Relaxed structures from a DFT study of interstitial Ag at the Te core of the 30° Shockley partial in CdTe (F-43m)

They can include metastable forms and reference structures, such as a clean host or a free molecule. Learned potentials proposed many of the starting structures, and made any amorphous part.

The defect in the dipole's cell (AgCd288Te288, charge +3), relaxed in r2SCAN:
577
Lattice="24.8616 -22.7179 1.0841 23.4425 22.7179 -1.3517 0 0 18.5481" pbc="T T T"
Cd 33.162 11.842 -0.652
Cd 17.094 11.762 -0.565
Te 17.129 14.617 -0.558
Te 27.868 7.076 -0.459
Cd 22.47 7.983 -0.458
Cd 30.526 8.044 -0.529
Te 22.467 10.826 -0.496
Te 30.504 10.873 -0.546
Cd 25.143 11.785 -0.491
Te 25.172 14.626 -0.461
Cd 19.822 15.547 -0.475
Cd 27.842 15.595 -0.499
Cd 27.939 4.245 -0.366
Te 19.89 18.396 -0.389
Te 27.91 18.434 -0.41
Cd 22.582 19.36 -0.37
Te 22.856 -0.496 -0.063
Te 30.88 -0.506 -0.141
Cd 25.517 0.46 -0.127
Cd 33.492 0.516 -0.138
Cd 23.036 -3.33 0.103
Cd 31.111 -3.341 0.102
Ag 17.87 0.546 0.096
Te 20.366 -4.27 0.216
Te 36.63 -4.206 0.197
Cd 20.447 -7.104 0.285
Cd 36.606 -7.087 0.306
Te 17.773 -8.042 0.47
Cd 12.397 -7.147 0.64
Cd 15.025 -3.375 0.615
Cd 39.341 -3.387 0.606
Te 12.38 -4.315 0.748
Te 9.721 -8.049 0.757
Te 47.607 -0.514 0.849
Cd 7.134 -3.302 0.876
Te 39.602 -0.511 0.915
Cd 12.586 0.507 0.899
Cd 44.955 0.454 0.917
Te 15.178 -0.582 1.033
Te 7.312 -0.463 1.015
Cd 4.643 0.49 1.081
Te 4.862 3.322 1.304
Cd 7.55 4.276 1.301
Cd 39.949 4.362 1.327
Te 12.96 3.299 1.361
Te 7.639 7.116 1.402
Te 39.922 7.166 1.416
Cd 10.328 8.048 1.469
Cd 37.24 0.751 1.563
Te 37.247 3.507 1.635
Cd 15.716 4.096 1.64
Cd 34.528 8.113 1.632
Cd 13.066 11.807 1.61
Te 15.728 6.968 1.691
Te 34.525 10.93 1.655
Te 31.888 7.11 1.785
Cd 18.408 7.945 1.797
Te 18.429 10.798 1.758
Te 26.49 10.849 1.827
Cd 21.112 11.752 1.82
Cd 29.157 11.815 1.776
Te 21.152 14.6 1.843
Te 29.174 14.651 1.815
Te 21.228 3.259 1.896
Cd 31.93 4.288 1.864
Te 23.836 7.056 1.865
Cd 26.508 8.013 1.856
Cd 23.831 15.562 1.859
Te 23.899 18.405 1.944
Cd 26.573 19.385 1.912
Te 29.301 3.29 1.956
Cd 23.9 4.221 1.954
Te 26.897 -0.501 2.182
Te 34.872 -0.502 2.194
Cd 29.543 0.469 2.166
Cd 21.545 0.451 2.281
Cd 24.394 -18.462 2.436
Te 24.409 -4.279 2.408
Te 32.501 -4.254 2.433
Cd 27.077 -3.333 2.382
Te 18.919 -0.534 2.397
Te 21.715 -19.436 2.518
Te 24.469 -15.627 2.532
Cd 27.147 -14.665 2.482
Te 27.177 -11.825 2.524
Cd 29.857 -10.88 2.515
Te 29.855 -8.035 2.49
Cd 24.478 -7.114 2.506
Cd 32.538 -7.111 2.527
Cd 35.194 -3.368 2.478
Cd 19.176 -14.66 2.635
Te 35.234 -11.821 2.578
Cd 21.836 -10.895 2.59
Te 21.807 -8.064 2.581
Te 37.951 -8.045 2.641
Cd 19.072 -3.337 2.569
Te 19.16 -11.84 2.693
Cd 40.651 -7.157 2.842
Cd 16.432 -7.144 2.817
Cd 13.768 -10.887 2.871
Te 13.755 -8.061 2.943
Te 16.414 -4.315 2.895
Te 40.708 -4.293 2.923
Cd 43.422 -3.376 3.015
Cd 8.395 -7.096 3.085
Cd 11.112 -3.312 3.09
Te 8.444 -4.261 3.188
Te 11.292 -0.471 3.247
Te 43.607 -0.528 3.227
Cd 40.994 0.503 3.24
Cd 8.627 0.509 3.348
Te 3.285 -0.491 3.375
Cd 0.625 0.467 3.443
Te 8.895 3.331 3.624
Te 41.182 3.307 3.629
Cd 11.598 4.26 3.668
Te 11.672 7.096 3.796
Cd 38.58 8.086 3.75
Te 35.891 7.201 3.941
Te 14.403 10.829 3.939
Cd 35.852 4.403 3.968
Cd 14.382 7.97 3.982
Cd 33.164 11.838 3.981
Te 17.123 3.165 4.058
Te 19.778 7.005 4.125
Cd 30.53 8.045 4.106
Te 22.46 10.814 4.141
Te 30.505 10.874 4.088
Cd 17.092 11.76 4.068
Cd 25.135 11.777 4.146
Te 17.127 14.615 4.079
Cd 27.832 15.588 4.137
Te 33.278 3.316 4.19
Cd 19.821 4.159 4.186
Te 27.872 7.081 4.174
Cd 22.46 7.97 4.175
Te 25.163 14.618 4.175
Cd 19.819 15.546 4.161
Te 19.886 18.395 4.248
Te 27.886 18.428 4.225
Te 25.296 3.287 4.275
Cd 27.952 4.253 4.265
Cd 22.577 19.36 4.269
Te 22.97 -0.516 4.543
Te 30.882 -0.505 4.505
Cd 25.607 0.473 4.506
Cd 33.496 0.513 4.504
Cd 28.383 -18.443 4.706
Te 28.437 -4.268 4.71
Cd 23.094 -3.346 4.74
Cd 31.113 -3.341 4.74
Cd 17.655 0.455 4.719
Te 25.704 -19.42 4.752
Cd 20.427 -18.458 4.847
Te 28.476 -15.605 4.799
Cd 31.157 -14.65 4.8
Te 31.205 -11.806 4.838
Cd 25.836 -10.889 4.845
Te 25.82 -8.05 4.827
Cd 28.496 -7.111 4.805
Te 20.446 -4.336 4.837
Te 36.628 -4.204 4.833
Cd 23.149 -14.675 4.858
Te 23.159 -11.84 4.908
Cd 33.891 -10.87 4.89
Te 33.913 -8.015 4.856
Cd 20.482 -7.166 4.92
Cd 36.603 -7.085 4.943
Te 20.469 -15.629 4.951
Cd 17.819 -10.96 5.03
Te 17.82 -8.138 5.066
Te 15.118 -11.814 5.175
Cd 39.34 -3.387 5.242
Cd 12.402 -7.159 5.271
Cd 15.09 -3.523 5.27
Te 9.723 -8.053 5.392
Te 12.399 -4.323 5.389
Cd 7.104 -3.304 5.507
Te 47.604 -0.514 5.493
Te 7.239 -0.463 5.622
Te 39.604 -0.512 5.553
Cd 12.429 0.543 5.626
Cd 44.952 0.451 5.558
Cd 4.581 0.5 5.701
Te 4.849 3.327 5.941
Cd 7.536 4.289 5.936
Te 15.044 -0.672 5.984
Te 12.974 3.3 6.002
Cd 39.951 4.36 5.966
Te 7.631 7.125 6.037
Te 39.924 7.164 6.057
Cd 10.324 8.044 6.11
Cd 37.245 0.752 6.208
Cd 13.064 11.805 6.245
Te 37.248 3.507 6.275
Cd 15.732 4.128 6.317
Te 15.725 6.985 6.32
Cd 34.525 8.105 6.27
Te 34.516 10.922 6.293
Te 31.885 7.108 6.423
Cd 18.414 7.948 6.428
Te 18.43 10.8 6.391
Cd 29.158 11.809 6.413
Te 29.165 14.643 6.45
Te 21.262 3.275 6.528
Cd 31.93 4.286 6.502
Te 23.844 7.066 6.498
Cd 26.517 8.017 6.491
Te 26.49 10.851 6.463
Cd 21.113 11.753 6.455
Te 21.151 14.601 6.48
Cd 23.83 15.563 6.497
Te 29.3 3.291 6.593
Cd 23.938 4.235 6.58
Te 23.897 18.406 6.583
Cd 26.57 19.39 6.554
Te 34.875 -0.5 6.836
Cd 21.701 0.489 6.844
Cd 29.55 0.471 6.818
Te 19.084 -0.578 6.924
Te 26.905 -0.498 6.85
Cd 27.091 -3.33 7.028
Cd 24.389 -18.46 7.077
Cd 27.143 -14.662 7.122
Te 29.855 -8.032 7.13
Te 24.425 -4.283 7.069
Te 32.501 -4.251 7.073
Cd 35.195 -3.367 7.117
Te 21.711 -19.438 7.159
Te 24.465 -15.625 7.172
Te 27.174 -11.823 7.164
Te 35.231 -11.824 7.215
Cd 21.835 -10.905 7.239
Cd 29.854 -10.878 7.155
Te 21.815 -8.073 7.244
Cd 24.486 -7.119 7.154
Cd 32.536 -7.107 7.166
Cd 19.144 -3.411 7.161
Cd 19.177 -14.658 7.286
Te 37.949 -8.047 7.276
Te 19.155 -11.838 7.361
Cd 16.472 -7.343 7.412
Te 16.548 -4.515 7.435
Cd 13.758 -10.907 7.506
Cd 40.649 -7.158 7.478
Te 13.751 -8.081 7.577
Te 40.706 -4.295 7.56
Cd 8.384 -7.116 7.717
Cd 11.071 -3.356 7.709
Cd 43.42 -3.377 7.653
Te 8.409 -4.282 7.812
Te 11.058 -0.503 7.847
Te 43.606 -0.53 7.868
Cd 40.994 0.503 7.879
Te 3.29 -0.486 8.03
Cd 8.439 0.558 7.975
Cd 0.628 0.464 8.088
Te 8.887 3.35 8.26
Te 41.182 3.307 8.27
Cd 11.612 4.251 8.317
Te 11.671 7.087 8.435
Cd 38.583 8.092 8.389
Cd 35.852 4.407 8.607
Te 35.893 7.206 8.58
Cd 14.379 7.972 8.622
Te 14.402 10.83 8.574
Cd 33.169 11.848 8.621
Te 17.206 3.249 8.676
Cd 30.532 8.049 8.745
Te 30.511 10.879 8.726
Cd 17.092 11.76 8.703
Te 17.127 14.615 8.714
Te 15.088 -0.677 8.791
Te 33.279 3.319 8.83
Cd 19.898 4.22 8.828
Te 19.802 7.052 8.76
Te 27.874 7.082 8.812
Cd 22.488 7.995 8.814
Te 22.47 10.833 8.778
Cd 25.147 11.787 8.785
Te 25.167 14.627 8.813
Cd 19.82 15.546 8.798
Cd 27.837 15.591 8.777
Te 25.295 3.289 8.918
Cd 27.953 4.253 8.904
Te 19.886 18.395 8.886
Te 27.891 18.43 8.863
Cd 22.577 19.36 8.909
Cd 17.713 0.501 9.114
Cd 33.499 0.516 9.148
Te 22.924 -0.502 9.206
Te 30.885 -0.503 9.155
Cd 25.575 0.472 9.161
Cd 28.377 -18.44 9.347
Te 25.7 -19.42 9.39
Te 28.473 -15.603 9.439
Cd 31.154 -14.65 9.443
Cd 28.5 -7.11 9.448
Te 28.441 -4.267 9.359
Cd 23.097 -3.334 9.385
Cd 31.117 -3.339 9.383
Cd 20.426 -18.457 9.489
Cd 23.149 -14.676 9.502
Te 31.204 -11.806 9.476
Cd 25.838 -10.889 9.489
Cd 33.89 -10.868 9.526
Te 25.824 -8.049 9.477
Te 33.913 -8.013 9.493
Te 20.439 -4.311 9.505
Te 36.628 -4.203 9.471
Te 20.47 -15.629 9.599
Te 23.162 -11.842 9.556
Cd 20.472 -7.147 9.563
Cd 36.604 -7.084 9.579
Cd 15.102 -3.501 9.609
Cd 17.818 -10.934 9.702
Te 15.12 -11.807 9.815
Te 17.809 -8.106 9.764
Cd 12.41 -7.133 9.903
Cd 39.34 -3.387 9.88
Te 9.734 -8.04 10.023
Te 12.423 -4.291 9.992
Cd 12.514 0.552 10.003
Cd 7.111 -3.311 10.147
Te 47.605 -0.515 10.137
Te 39.603 -0.51 10.191
Cd 44.953 0.451 10.197
Te 7.234 -0.471 10.305
Cd 4.579 0.501 10.37
Te 4.851 3.328 10.577
Te 13.047 3.264 10.613
Cd 7.539 4.288 10.583
Cd 39.951 4.366 10.605
Te 7.632 7.125 10.678
Te 39.924 7.171 10.697
Cd 10.323 8.05 10.747
Cd 37.246 0.756 10.852
Te 37.248 3.512 10.914
Cd 34.529 8.12 10.907
Te 34.528 10.938 10.93
Cd 13.065 11.809 10.881
Cd 15.792 4.143 10.955
Te 15.735 6.997 10.953
Te 18.433 10.812 11.029
Cd 29.166 11.82 11.05
Cd 31.928 4.29 11.14
Te 23.848 7.064 11.138
Te 31.89 7.113 11.061
Cd 18.423 7.962 11.071
Cd 26.52 8.02 11.13
Te 26.498 10.855 11.101
Cd 21.118 11.761 11.095
Te 21.154 14.607 11.118
Te 29.183 14.656 11.085
Cd 23.834 15.566 11.136
Te 21.255 3.282 11.178
Te 29.298 3.293 11.234
Cd 23.936 4.23 11.226
Te 23.902 18.408 11.221
Cd 26.577 19.385 11.194
Te 18.866 -0.533 11.48
Te 26.886 -0.497 11.496
Te 34.878 -0.499 11.478
Cd 21.531 0.47 11.47
Cd 29.535 0.473 11.459
Cd 24.389 -18.46 11.717
Te 24.413 -4.272 11.718
Te 32.504 -4.251 11.715
Cd 27.084 -3.329 11.671
Te 21.712 -19.438 11.799
Te 24.468 -15.626 11.814
Cd 27.144 -14.663 11.765
Te 27.178 -11.823 11.805
Te 35.233 -11.821 11.849
Cd 29.857 -10.878 11.795
Te 29.858 -8.033 11.771
Cd 24.48 -7.11 11.795
Cd 32.539 -7.107 11.806
Cd 19.055 -3.37 11.785
Cd 35.197 -3.366 11.756
Cd 19.175 -14.648 11.931
Cd 21.836 -10.892 11.88
Te 21.807 -8.059 11.887
Te 37.951 -8.044 11.912
Te 19.157 -11.826 12.018
Cd 16.423 -7.101 12.035
Te 16.373 -4.254 12.021
Cd 13.77 -10.874 12.14
Cd 40.651 -7.157 12.115
Te 13.756 -8.044 12.211
Te 40.707 -4.294 12.197
Cd 43.421 -3.377 12.291
Cd 11.123 -3.3 12.338
Cd 8.404 -7.092 12.352
Te 8.458 -4.255 12.441
Te 11.326 -0.456 12.398
Te 43.606 -0.53 12.506
Cd 40.996 0.505 12.516
Cd 8.647 0.509 12.565
Te 3.286 -0.491 12.684
Cd 0.626 0.465 12.734
Te 8.921 3.328 12.88
Te 41.183 3.31 12.906
Cd 11.633 4.235 12.923
Cd 38.584 8.111 13.025
Te 11.683 7.078 13.052
Cd 35.851 4.416 13.244
Te 35.896 7.215 13.216
Te 14.405 10.837 13.21
Te 17.19 3.275 13.338
Cd 14.384 7.98 13.257
Cd 17.095 11.765 13.344
Cd 33.166 11.844 13.258
Te 19.803 7.061 13.402
Cd 30.528 8.045 13.382
Te 22.474 10.838 13.415
Te 30.508 10.875 13.364
Cd 25.151 11.792 13.421
Te 17.129 14.619 13.352
Te 25.177 14.632 13.449
Cd 19.822 15.549 13.438
Cd 27.849 15.599 13.411
Te 33.279 3.322 13.466
Cd 19.884 4.229 13.476
Cd 27.942 4.245 13.545
Te 27.87 7.076 13.451
Cd 22.49 7.999 13.451
Te 19.89 18.397 13.524
Te 27.917 18.438 13.497
Cd 22.582 19.359 13.548
Te 25.282 3.284 13.564
Te 22.831 -0.492 13.82
Te 30.88 -0.503 13.789
Cd 17.669 0.522 13.788
Cd 25.501 0.459 13.782
Cd 33.494 0.519 13.783
Te 25.706 -19.421 14.027
Cd 28.384 -18.444 13.987
Te 28.437 -4.267 13.998
Cd 23.043 -3.323 14.014
Cd 31.114 -3.339 14.021
Cd 20.427 -18.454 14.128
Te 28.478 -15.607 14.077
Cd 23.151 -14.67 14.14
Cd 31.158 -14.649 14.083
Te 31.209 -11.807 14.113
Cd 25.839 -10.886 14.127
Te 25.822 -8.047 14.113
Te 33.917 -8.015 14.13
Cd 28.499 -7.109 14.086
Te 20.374 -4.282 14.116
Te 36.631 -4.206 14.109
Te 20.472 -15.625 14.238
Te 23.162 -11.835 14.194
Cd 33.895 -10.87 14.164
Cd 20.447 -7.12 14.195
Cd 36.608 -7.087 14.218
Cd 17.795 -10.851 14.32
Te 15.06 -0.592 14.338
Te 17.758 -8.015 14.362
Cd 15.059 -3.451 14.417
Te 15.118 -11.786 14.45
Cd 12.397 -7.142 14.542
Cd 39.341 -3.387 14.517
Te 12.391 -4.306 14.643
Te 9.723 -8.046 14.664
Cd 7.139 -3.296 14.776
Te 39.602 -0.51 14.826
Te 47.606 -0.516 14.78
Cd 44.954 0.449 14.837
Cd 12.481 0.585 14.795
Te 7.327 -0.457 14.893
Cd 4.654 0.491 14.982
Te 4.871 3.322 15.207
Cd 7.561 4.275 15.204
Cd 39.952 4.373 15.239
Te 13.004 3.329 15.271
Te 7.644 7.114 15.307
Te 39.924 7.178 15.329
Cd 10.337 8.038 15.371
Cd 37.245 0.76 15.478
Te 37.25 3.515 15.547
Cd 34.527 8.119 15.545
Cd 13.068 11.803 15.522
Cd 15.767 4.161 15.631
Te 15.729 7.015 15.592
Te 34.525 10.937 15.568
Te 31.888 7.111 15.698
Cd 18.42 7.963 15.717
Te 18.435 10.815 15.668
Te 26.495 10.853 15.738
Cd 21.12 11.762 15.733
Cd 29.163 11.817 15.687
Te 29.178 14.652 15.725
Te 21.238 3.291 15.83
Cd 31.924 4.288 15.777
Te 23.843 7.065 15.777
Cd 26.516 8.018 15.768
Te 21.159 14.609 15.755
Cd 23.84 15.569 15.772
Cd 26.593 19.391 15.826
Te 29.293 3.29 15.871
Cd 23.92 4.232 15.871
Te 23.915 18.411 15.857
Te 26.856 -0.496 16.108
Te 34.88 -0.499 16.108
Cd 29.51 0.467 16.084
Te 18.872 -0.495 16.195
Cd 21.563 0.494 16.163
Te 24.386 -4.266 16.336
Te 32.506 -4.253 16.348
Cd 27.061 -3.328 16.3
Te 21.717 -19.441 16.433
Cd 24.395 -18.463 16.354
Te 24.472 -15.629 16.447
Cd 27.148 -14.665 16.401
Te 27.182 -11.826 16.439
Cd 29.861 -10.881 16.432
Te 29.861 -8.036 16.405
Cd 24.466 -7.104 16.423
Cd 32.542 -7.109 16.441
Cd 35.199 -3.366 16.391
Cd 19.047 -3.331 16.432
Te 35.237 -11.829 16.484
Cd 21.826 -10.877 16.51
Te 21.789 -8.043 16.511
Cd 19.169 -14.621 16.554
Te 19.141 -11.796 16.623
Te 37.952 -8.049 16.551
Cd 16.428 -7.119 16.714
Cd 13.765 -10.87 16.781
Cd 40.651 -7.158 16.754
Te 16.379 -4.27 16.778
Te 40.707 -4.295 16.834
Te 13.752 -8.041 16.852
Cd 43.42 -3.378 16.928
Cd 15.842 -0.439 16.939
Cd 8.399 -7.095 16.995
Cd 11.112 -3.311 16.988
Te 8.445 -4.26 17.087
Te 11.27 -0.469 17.121
Te 43.601 -0.53 17.142
Cd 8.609 0.514 17.24
Cd 40.991 0.505 17.151
Te 3.326 -0.486 17.298
Cd 0.658 0.462 17.361
Te 8.902 3.333 17.526
Te 41.182 3.31 17.539
Cd 11.606 4.264 17.582
Te 11.678 7.102 17.702
Cd 38.584 8.105 17.661
Cd 35.852 4.412 17.879
Te 35.895 7.211 17.852
Cd 14.39 7.971 17.912
Te 14.406 10.832 17.854
Te 17.137 3.169 17.951
Te 19.789 7.031 18.04
Te 33.28 3.32 18.1
Cd 19.79 4.185 18.114
Te 25.28 3.284 18.201
Cd 28.396 -18.449 18.617
Te 28.434 -4.268 18.618
Te 25.716 -19.423 18.662
Te 28.484 -15.611 18.711
Cd 31.167 -14.658 18.713
Te 31.211 -11.813 18.749
Te 25.82 -8.048 18.734
Cd 28.496 -7.11 18.715
Cd 20.427 -18.455 18.755
Cd 23.15 -14.673 18.769
Te 23.162 -11.839 18.814
Cd 25.838 -10.887 18.755
Cd 33.896 -10.875 18.797
Te 33.917 -8.019 18.767
Te 20.47 -15.627 18.852
Cd 17.801 -10.873 18.956
Te 15.119 -11.793 19.085
